Computed values

a-InGaZnO₄ cooled at a rate of 270 × 10¹² K/s, O atom (bonded to 1 In, 1 Ga and 2 Zn at 1.90 to 2.17 Å), pristine structure from quench run 2 | LAK on r2SCAN geometries (remark: such values missed their lab check; a learned potential made the glass) | ¹⁷O quadrupole coupling C_Q (eQV_zz/h): 2.65 MHz